DFT results

Formula & Symmetry & System & Method & Remark & Result \\
\hline
tetragonal hafnium oxide & P4$_2$/nmc & - & MACE-MPA-0 (machine-learned potential) & - & energy relative to the fluorite phase -26.18 meV per atom \\
V5Al4 & I4/mmm & - & DFT (PBEsol) & - & density of states within about 0.2 eV of the Fermi energy 0.588 states/eV per atom \\
tetragonal CaRb$_2$Cl$_2$Br$_2$ & I4/mmm & - & DFT (r2SCAN) & without LO-TO splitting & maximum zone-center phonon frequency (no LO-TO splitting) 304 cm-1 \\
Lu3CuGeS7 & P63 & at 10 GPa & hybrid DFT (HSE06) & - & volume change -11.07 % \\
monoclinic ZrNaPO$_5$ & C2/c & - & DFT (r2SCAN) & - & average distance from the Na site to its 3 nearest neighbors 2.335 angstrom \\
RbMg4Bi3 & P4/mmm & - & DFT (r2SCAN) & - & cell volume per atom 32.9 A^3/atom \\
TiV3S5Te3 & P3m1 & - & DFT (LDA) & - & net magnetic moment μ 0.17 μB/atom \\
triclinic C$_{16}$H$_{12}$N$_8$O$_2$ & P-1 & - & rVV10 & - & directionally averaged hole effective mass (harmonic mean) 2.682 m0 \\